{"compound": "m-HfO₂", "system": "Hf monovacancy, net spin 0 μB at charge 0 and 1 μB at charge -1", "method": "HISS", "remark": "a lower electronic state was found; one vibration describes it poorly; such values missed their lab check", "S_HR in charge state 0, from the geometry of charge state -1": 39, "1D effective phonon energy ħΩ, charge 0, 0/-1 CCD [meV]": 73, "S_HR in charge state -1, from the geometry of charge state 0": 140, "1D effective phonon energy ħΩ, charge -1, 0/-1 CCD [meV]": 30}
{"compound": "α-quartz O₂Si", "system": "Si monovacancy, net spin 0 μB at charge 0 and 1 μB at charge -1, in a metastable form at charge -1", "method": "HSE06", "remark": "a lower electronic state was found; one charge is never the lowest (negative U); one vibration describes it poorly; such values missed their lab check", "S_HR in charge state 0, from the geometry of charge state -1": 47, "1D effective phonon energy ħΩ, charge 0, 0/-1 CCD [meV]": 74, "1D effective phonon energy ħΩ, charge -1, 0/-1 CCD [meV]": 21}
{"compound": "beta-Si3N4", "space_group": "P63/m", "system": "interstitial O, net spin 1 μB at charge -1 and 0 μB at charge -2", "method": "r2SCAN", "remark": "one charge is never the lowest (negative U); one vibration describes it poorly; from an extrapolated curve; such values missed their lab check", "S_HR in charge state -1, from the geometry of charge state -2": 56}
{"compound": "GaInO₄Zn", "space_group": "P2/m, no. 10", "system": "Se dopant on an O site, with its cations ordered, on the O site with 2 Ga + 2 Zn neighbours at a mean 2.03 Å, net spin 0 μB at charge +2 and 1 μB at charge +1", "method": "HISS", "remark": "one charge is never the lowest (negative U); one vibration describes it poorly; from an extrapolated curve; such values missed their lab check", "S_HR in charge state +1, from the geometry of charge state +2": 130}
{"compound": "beta-Ga₂O₃", "system": "interstitial C atom, net spin 1 μB at charge +3 and 0 μB at charge +2, in a metastable form at charge +3", "method": "HISS", "remark": "one charge is never the lowest (negative U); one vibration describes it poorly; such values missed their lab check", "S_HR in charge state +3, from the geometry of charge state +2": 54, "1D effective phonon energy ħΩ, charge +3, +3/+2 CCD [meV]": 33, "S_HR in charge state +2, from the geometry of charge state +3": 56, "1D effective phonon energy ħΩ, charge +2, +3/+2 CCD [meV]": 46}
{"compound": "Si", "system": "interstitial Au atom, net spin 1 μB at charge 0 and 0 μB at charge -1, in a metastable form at charge 0", "method": "DD-r2SCAN", "remark": "one charge is never the lowest (negative U); one vibration describes it poorly; from an extrapolated curve; such values missed their lab check", "S_HR in charge state -1, from the geometry of charge state 0": 62}
{"compound": "cubic In₂O₃", "system": "S dopant on an O site, net spin 0 μB at charge +4 and 1 μB at charge +3, in a metastable form at charge +4", "method": "HSE06", "remark": "the same atoms are lower as another defect; one charge is never the lowest (negative U); one vibration describes it poorly; from an extrapolated curve; such values missed their lab check", "S_HR in charge state +4, from the geometry of charge state +3": 42, "S_HR in charge state +3, from the geometry of charge state +4": 110}
{"compound": "4H-CSi", "space_group": "P6₃mc, no. 186", "system": "interstitial B atom, net spin 0 μB at charge +3 and 1 μB at charge +2, in a metastable form at charge +2", "method": "HISS", "remark": "one vibration describes it poorly; such values missed their lab check", "S_HR in charge state +3, from the geometry of charge state +2": 16, "1D effective phonon energy ħΩ, charge +3, +3/+2 CCD [meV]": 60, "1D effective phonon energy ħΩ, charge +2, +3/+2 CCD [meV]": 55, "full width at half maximum of the emission band at 0 K for hole capture at charge +2 [eV]": 0.42}
{"compound": "α-Al2O3", "space_group": "R-3c", "system": "interstitial Ru, net spin 2 μB at charge 0 and 1 μB at charge -1", "method": "HSE06", "remark": "the spin is unsure; a lower electronic state was found; one charge is never the lowest (negative U); one vibration describes it poorly; from an extrapolated curve; such values missed their lab check", "S_HR in charge state -1, from the geometry of charge state 0": 110}
{"compound": "baddeleyite (O₂Zr)", "system": "Cr dopant on a Zr site, net spin 3 μB at charge -1 and 4 μB at charge -2", "method": "r2SCAN", "remark": "one vibration describes it poorly; from an extrapolated curve; such values missed their lab check", "S_HR in charge state -2, from the geometry of charge state -1": 32}